Simulation summary

Within DFT-PBEsol, the (100) surface of Mg2Si in P4/nmm (6.2 Å film) (remark: doubtful) is found to have an electronic DOS in a window of about ±0.2 eV centered on the Fermi energy of 0.614 states/eV per atom.
A (100) film of CaPd4In2 (about 12 Å thick (on the ordered crystal's own axes), with Mg for the outermost Ca) was studied in DFT-r2SCAN, where its electronic DOS in a window of about ±0.2 eV centered on the Fermi energy equals 0.383 states/eV per atom.
FePd5 (010) in Cmmm, No. 65 (22.9 Å thick film) was studied in SOGGA, where its electronic DOS in a window of about ±0.2 eV centered on the Fermi energy equals 0.950 states/eV per atom, its spin polarisation near the Fermi level equals -31.04 % and its maximum site-projected spin moment equals 3.296 μB.
Ta5W4Ru in P4/mmm was studied in SCAN+rVV10, where its electronic DOS in a window of about ±0.2 eV centered on the Fermi energy equals 0.470 states/eV per atom.
Ta2NbWC4 (110) in P4mm, No. 99 (8.8 Å thick film) was studied in DFT-HSE06, where its electronic DOS in a window of about ±0.2 eV centered on the Fermi energy equals 0.347 states/eV per atom.
ScAu2AgGa2 (11-20) in P-3m1, No. 164 (6.7 Å thick film) was studied in r2SCAN+SOC, where its electronic DOS in a window of about ±0.2 eV centered on the Fermi energy equals 0.523 states/eV per atom.
A (111) film of Pd2Ni6N (about 8 Å thick (on the ordered crystal's own axes), with V for the outermost Ni) was studied in DFT-PBEsol, where its electronic DOS in a window of about ±0.2 eV centered on the Fermi energy equals 1.240 states/eV per atom.
Within DFT-r2SCAN, GeSb2Se2Te2 (10-11) in R-3m, No. 166 (3.5 Å thick film) (remark: doubtful) is found to have an electronic DOS in a window of about ±0.2 eV centered on the Fermi energy of 0.407 states/eV per atom.
Within DFT-HSE06, La3N2S in P-3m1 is found to have an electronic DOS in a window of about ±0.2 eV centered on the Fermi energy of 0.194 states/eV per atom.
Within optB88-vdW, ordered Hf0.5Ti0.5Ge2 (110) in C2/m, No. 12 (11.8 Å thick film) is found to have an electronic DOS in a window of about ±0.2 eV centered on the Fermi energy of 0.652 states/eV per atom.
Within DFT (LDA), Y5RhAu4 (110) in P4/mmm, No. 123 (5.0 Å thick film) is found to have an electronic DOS in a window of about ±0.2 eV centered on the Fermi energy of 0.913 states/eV per atom.
Within DFT-PBEsol, Zr2O (11-20) in P-3m1, No. 164 (4.9 Å thick film) is found to have an electronic DOS in a window of about ±0.2 eV centered on the Fermi energy of 0.808 states/eV per atom.
Within vdW-DF3-opt2, BaSc2S3 (11-20) in P-3m1, No. 164 (3.8 Å thick film) is found to have an electronic DOS in a window of about ±0.2 eV centered on the Fermi energy of 0.662 states/eV per atom.
Within DFT-r2SCAN, the (010) surface of Sr2NiGe2 in C2/m (6.4 Å film) is found to have an electronic DOS in a window of about ±0.2 eV centered on the Fermi energy of 0.712 states/eV per atom.
Within DFT (LDA), a (110) film of Ni3InAl2 (approximately 8 Å thick, indexed in the ordered unit cell, with Ga on the outermost Al sites) is found to have an electronic DOS in a window of about ±0.2 eV centered on the Fermi energy of 0.519 states/eV per atom.
TaNbPd (100) in P4/nmm, No. 129 (6.5 Å thick film) was studied in r2SCAN+SOC, where its electronic DOS in a window of about ±0.2 eV centered on the Fermi energy equals 1.121 states/eV per atom.
Co3CuAl2 in P4mm, No. 99 was studied in DFT-HSE06, where its electronic DOS in a window of about ±0.2 eV centered on the Fermi energy equals 0.330 states/eV per atom, its spin polarisation near the Fermi level equals -30.04 % and its maximum site-projected spin moment equals 1.800 μB.
Within PBEsol+SOC, MgCe in Pm-3m, No. 221 is found to have an electronic DOS in a window of about ±0.2 eV centered on the Fermi energy of 5.115 states/eV per atom and a maximum absolute local orbital moment of 0.538 μB.
A (010) film of MoRuNi (approximately 8 Å thick, indexed in the ordered unit cell, with Ir on the outermost Ni sites) was studied in HISS, where its electronic DOS in a window of about ±0.2 eV centered on the Fermi energy equals 0.760 states/eV per atom.
Within BEEF-vdW, Cu5Al4 in I4/mmm, No. 139 is found to have an electronic DOS in a window of about ±0.2 eV centered on the Fermi energy of 0.316 states/eV per atom.
MgY4Zn2Al in R-3m, No. 166 was studied in DFT-HSE06, where its electronic DOS in a window of about ±0.2 eV centered on the Fermi energy equals 0.697 states/eV per atom.
Within HSE12s, Ti3W4 (0001) in R-3m, No. 166 (6.3 Å thick film) is found to have an electronic DOS in a window of about ±0.2 eV centered on the Fermi energy of 0.970 states/eV per atom.
Within DFT-r2SCAN, YCu4P2 (001) in P42/mnm, No. 136 (9.4 Å thick film) is found to have an electronic DOS in a window of about ±0.2 eV centered on the Fermi energy of 0.337 states/eV per atom.
Within DFT-r2SCAN, HfAlC2 (110) in P4/mmm, No. 123 (13.5 Å thick film) is found to have an electronic DOS in a window of about ±0.2 eV centered on the Fermi energy of 0.572 states/eV per atom.
B2 VRu (110) (8.4 Å thick film) was studied in HSE12s, where its electronic DOS in a window of about ±0.2 eV centered on the Fermi energy equals 0.748 states/eV per atom.
A (010) film of MgIn3Sn2 (about 14 Å thick (on the ordered crystal's own axes), with Ge for the outermost Sn) was studied in DFT-PBEsol (remark: doubtful), where its electronic DOS in a window of about ±0.2 eV centered on the Fermi energy equals 0.457 states/eV per atom.
Within DFT (LDA), Ti2NiAs (010) in P21/m, No. 11 (5.4 Å thick film) is found to have an electronic DOS in a window of about ±0.2 eV centered on the Fermi energy of 1.330 states/eV per atom.
Within DFT-PBEsol, a (10-10) film of MgLaPd2Ge2 (about 8 Å thick (on the ordered crystal's own axes), with Ni for the outermost Pd) is found to have an electronic DOS in a window of about ±0.2 eV centered on the Fermi energy of 0.549 states/eV per atom.
Mn4GaAl5 in C2/m was studied in DFT-PBEsol, where its electronic DOS in a window of about ±0.2 eV centered on the Fermi energy equals 0.575 states/eV per atom, its spin polarisation near the Fermi level equals -14.15 %, its shear modulus (VRH average) equals 72.39 GPa, its E_VRH equals 180.1 GPa, its maximum site-projected spin moment equals 2.273 μB and its Poisson's ratio (Voigt–Reuss–Hill average) equals 0.244.
Within DFT-PBEsol, CaTaGe in P4/nmm, No. 129 is found to have an electronic DOS in a window of about ±0.2 eV centered on the Fermi energy of 0.488 states/eV per atom.
Within vdW-DF2, Ag2Al in C2/c, No. 15 is found to have an electronic DOS in a window of about ±0.2 eV centered on the Fermi energy of 0.302 states/eV per atom.
The (001) surface of Pd2AuCu2 in C2/m (8.6 Å film) was studied in WC, where its electronic DOS in a window of about ±0.2 eV centered on the Fermi energy equals 0.428 states/eV per atom.